{"formula": "TaPtCu4", "sg": "F-43m, cubic", "case": "Pd atom occupying a Cu lattice site (PdCu), site fraction 1/16", "xc": "SOGGA", "mean density of states in a window of roughly ±0.4 eV centred on EF [states/eV per atom]": 0.456}
{"formula": "2H-TaSe2", "case": "Zr atom occupying a Ta lattice site (ZrTa), site fraction 1/8", "xc": "TM", "remark": "doubtful: it includes the strain energy of another functional's geometry", "energy of substitution [eV]": -0.92}
{"formula": "TaNb2Mo3 (0 1 0) surface", "sg": "Amm2, orthorhombic", "case": "t_film = 9.6 Å", "xc": "r2SCAN+SOC", "calculated band-gap energy [eV]": 0.00}
{"formula": "Ba2HgSb2", "sg": "Cmc21, orthorhombic", "case": "neutral Hg on the Ba site (HgBa) (7-fold site), 30-atom supercell", "xc": "HSE", "calculated largest gap near EF [eV]": 0.513, "calculated highest occupied to lowest unoccupied eigenvalue gap [eV]": 0.513}
{"formula": "LaZrAs (1 0 0) surface", "sg": "P4/nmm, tetragonal", "case": "t_film = 10.4 Å", "xc": "PET-MAD-S 1.6 (machine-learned potential)", "γ_surf [J/m²]": 1.36}
{"formula": "CsAuC2 (1 1 0) surface", "sg": "P4/mmm, tetragonal", "case": "t_film = 13.4 Å", "xc": "r2SCAN+rVV10+SOC", "γ_surf [J/m²]": 0.21}
{"formula": "Pt2Ag3 (0 0 1) surface", "sg": "P42/m, tetragonal", "case": "t_film = 8.0 Å", "xc": "r²SCAN", "average nearest-neighbor distance ⟨dNN⟩ [angstrom]": 2.769, "slab thickness between the outermost nuclei [angstrom]": 6.168, "shortest nearest-neighbor distance [angstrom]": 2.704}
{"formula": "Co3Pd2Ni3", "sg": "R3m", "xc": "PET-OMat-S (machine-learned potential)", "remark": "without LO-TO splitting", "highest optical phonon frequency at Γ [cm⁻¹]": 278}